We ran rev-vdW-DF2 on the reaction Al(CH3CH(CH2)CH3)(dmap)* → Al(CH3CH(CH2)CH3)* + dmap* on Al/Ni-terminated NiAl(110) (dmap: 1-dimethylamino-2-propoxide) (remark: this method missed its lab check; the saddle has no imaginary mode on a rigid slab; a much lower path may exist; DFT didn't follow the whole path) and found that its activation barrier from the adsorbed reactant is 1.36 eV.
When cyclo[C(CHC)CHCHCHCH](ads) → CHCHCHC(CH)CHC(ads) on Rh(111) is calculated with optB88-vdW//rev-vdW-DF2 (remark: the same calculation in rev-vdW-DF2 missed its lab check), the activation barrier from the adsorbed reactant is 1.26 eV.
When loss of one H atom from adsorbed CH3CH(CH3)NCHCNC(CH3)CH3 to the surface, forming CH3CH(CH3)NCHCNC(CH2)CH3* and H*, on Si-terminated NiSi2(111) is calculated with rev-vdW-DF2 (remark: this method missed its lab check), the activation barrier from the adsorbed reactant is 0.80 eV.
When the reaction Ir(cod)(Cp)* → Ir(cyclo[CCH2CH2CHCHCH2CH2CH])(Cp)* + H* on Ir(211) (cod: 1,5-cyclooctadiene) is calculated with r2SCAN+rVV10//rev-vdW-DF2 (remark: the same calculation in rev-vdW-DF2 missed its lab check), the activation barrier from the adsorbed reactant is 0.30 eV and the energy of the transition state relative to the gas-phase reactant is -2.32 eV.
When the reaction Ru(EtCp)(dmpd)* → Ru(EtCp)* + dmpd* on Ru(10-15) precovered with 11.8 H per nm² (1.69 nm² cell, dmpd: 2,4-dimethylpentadienyl) is calculated with RPBE//rev-vdW-DF2 (remark: the reactant is unbound in this method, so this means little), the activation barrier from the adsorbed reactant is 0.43 eV.
We ran optB88-vdW//rev-vdW-DF2 on the reaction cyclo[CH(SiCl3)CHCHCHCH]* → cyclo[CH(SiCl2)CHCHCHCH]* + Cl* on Si-terminated CoSi2(111) (remark: the same calculation in rev-vdW-DF2 missed its lab check) and found that its activation barrier from the adsorbed reactant is 1.25 eV and its energy of the transition state relative to the gas-phase reactant is 0.39 eV.
We ran optB88-vdW//rev-vdW-DF2 on SiF2N(CH3)2* → SiFN(CH3)2* + F* on the Si-terminated tetragonal WSi2(112) surface (remark: the same calculation in rev-vdW-DF2 missed its lab check) and found that its activation barrier from the adsorbed reactant is 0.72 eV.
When the reaction RhCl3* → RhCl2* + Cl* on Al/Rh-terminated RhAl(110) is calculated with RPBE//rev-vdW-DF2 (remark: it probably has a faster way to split), the activation barrier from the adsorbed reactant is 0.05 eV and the energy of the transition state relative to the gas-phase reactant is -2.96 eV.
When the reaction CNH2* → NH2* + C* on Mo(111) is calculated with rev-vdW-DF2 (remark: this method missed its lab check), the activation barrier from the adsorbed reactant is 0.91 eV.
We ran optB88-vdW//rev-vdW-DF2 on the reaction Ta(N(CH3)2)3(NH2)* → Ta(N(CH3)2)2(NH2)* + N(CH3)2* on N-terminated ε-TaN(10-11) (remark: the same calculation in rev-vdW-DF2 missed its lab check) and found that its activation barrier from the adsorbed reactant is 0.58 eV.
When the elementary step SiCl2* + * → SiCl* + Cl* on C54-TiSi2(111) with Si termination is calculated with r2SCAN+rVV10//rev-vdW-DF2 (remark: the same calculation in rev-vdW-DF2 missed its lab check; the saddle has no imaginary mode on a rigid slab; the surface itself rearranges), the activation barrier from the adsorbed reactant is 0.62 eV and the energy of the transition state relative to the gas-phase reactant is -1.60 eV.
When the reaction Hf(MeCp)(NH2)* → Hf(MeCp)(NH)* + H* on Hf/N-terminated HfN(100) is calculated with RPBE//rev-vdW-DF2 (remark: the program warned about an electronic state; the barrier may be too low, as DFT didn't follow the whole path), the activation barrier from the adsorbed reactant is 0.83 eV.
When the reaction (Cp)* → CHCHCHCHCH* on Ni-terminated δ-Ni2Si(100) (axes b < a < c) is calculated with rev-vdW-DF2 (remark: this method missed its lab check), the activation barrier from the adsorbed reactant is 1.07 eV.
We ran r2SCAN+rVV10//rev-vdW-DF2 on Si3H8* -> SiH3SiHSiH3* + H* on RhSi(011) with the MnP structure, Si-terminated, in the b < a < c setting (remark: the same calculation in rev-vdW-DF2 missed its lab check; it probably has a faster way to split) and found that its activation barrier from the adsorbed reactant is 0.99 eV and its energy of the transition state relative to the gas-phase reactant is -0.36 eV.
We ran r2SCAN+rVV10//rev-vdW-DF2 on the surface reaction SiClN(C(CH3)(NCH(CH3)2))(CH(CH3)2)(ads) → SiN(C(CH3)(NCH(CH3)2))(CH(CH3)2)(ads) + Cl(ads) on NiSi(111) with Ni/Si termination (remark: the same calculation in rev-vdW-DF2 missed its lab check; the surface itself rearranges) and found that its activation barrier from the adsorbed reactant is 0.31 eV.
We ran r2SCAN+rVV10//rev-vdW-DF2 on the elementary step AlH3I* + * → AlH3* + I* on θ-CuAl2(001) with Al termination (remark: the same calculation in rev-vdW-DF2 missed its lab check) and found that its activation barrier from the adsorbed reactant is 0.30 eV.
We ran r2SCAN+rVV10//rev-vdW-DF2 on decomposition of adsorbed SiClN(CH3)2 to adsorbed N(CH3)2 and adsorbed SiCl on Co/Si-terminated CoSi(100) (remark: the same calculation in rev-vdW-DF2 missed its lab check; the slab's lower magnetic state isn't used) and found that its activation barrier from the adsorbed reactant is 1.26 eV.
When the dissociation of adsorbed Al(CH3)F into adsorbed AlF and CH3 on the Al-terminated Al3Ti(110) surface is calculated with optB88-vdW//rev-vdW-DF2 (remark: the same calculation in rev-vdW-DF2 missed its lab check; the top lies below the separated reactants or products), the activation barrier from the adsorbed reactant is 0.54 eV.
We ran r2SCAN+rVV10//rev-vdW-DF2 on the elementary step CCHCHCC* → CHCHCC* + C* on CoAl(110) with mixed Al/Co termination (remark: the same calculation in rev-vdW-DF2 missed its lab check; the slab's lower magnetic state isn't used) and found that its activation barrier from the adsorbed reactant is 1.57 eV.
When the dissociation of adsorbed COOH into adsorbed CO2 and adsorbed H on the Ru/Si-terminated (110) surface of CsCl-type RuSi is calculated with r2SCAN+rVV10//rev-vdW-DF2 (remark: the same calculation in rev-vdW-DF2 missed its lab check), the activation barrier from the adsorbed reactant is 1.24 eV.
We ran rev-vdW-DF2 on the bond scission of adsorbed CH3CHCH2 that gives CH3CHCH* and H* on copper (111) (remark: this method missed its lab check) and found that its activation barrier from the adsorbed reactant is 1.33 eV and its energy of the transition state relative to the gas-phase reactant is 0.90 eV.
We ran rev-vdW-DF2 on the dissociation of adsorbed Ru(C2H4)Cl(CO)3 into adsorbed RuCl(CO)3 and C2H4 on the Al-terminated RuAl(100) surface (remark: this method missed its lab check; further bonds break past the saddle) and found that its activation barrier from the adsorbed reactant is 0.72 eV.
We ran rev-vdW-DF2 on the bond scission of adsorbed NH2N that gives NH2* and N* on nickel (111) (remark: this method missed its lab check) and found that its activation barrier from the adsorbed reactant is 0.85 eV.
When the reaction Mo((CH3)3CNH)(NH3)* → Mo((CH3)3CNH2)(NH2)* on Mo/N-terminated β-Mo2N(001) is calculated with optB88-vdW//rev-vdW-DF2 (remark: the same calculation in rev-vdW-DF2 missed its lab check; the program warned about an electronic state; further bonds break past the saddle), the activation barrier from the adsorbed reactant is 1.19 eV.
We ran rev-vdW-DF2 on the reaction CH3CH2CH2* → CH3CH2CH* + H* on Sc/Si-terminated ScSi(010) (axes c < a < b) (remark: this method missed its lab check; the program warned about an electronic state) and found that its activation barrier from the adsorbed reactant is 1.67 eV.
When AlH(CH3)2(ads) → Al(CH3)2(ads) + H(ads) on Al3Sc(111) with mixed Al/Sc termination is calculated with r2SCAN+rVV10//rev-vdW-DF2 (remark: the same calculation in rev-vdW-DF2 missed its lab check), the activation barrier from the adsorbed reactant is 0.00 eV and the energy of the transition state relative to the gas-phase reactant is -1.81 eV.
When decomposition of adsorbed Ti(NH3)Cl2 to adsorbed TiCl2 and adsorbed NH3 on N/Ti-terminated TiN(100) is calculated with optB88-vdW//rev-vdW-DF2 (remark: the same calculation in rev-vdW-DF2 missed its lab check), the activation barrier from the adsorbed reactant is 0.30 eV.
When loss of one Br atom from adsorbed SiBr2I to the surface, forming SiBrI* and Br*, on Si-terminated NbSi2(10-12) is calculated with RPBE//rev-vdW-DF2, the activation barrier from the adsorbed reactant is 0.29 eV.
We ran RPBE//rev-vdW-DF2 on the reaction chain-C6* → 2 CCC* on Si-terminated tetragonal MoSi2(112) (chain-C6: a chain of bare carbon atoms) and found that its activation barrier from the adsorbed reactant is 2.62 eV.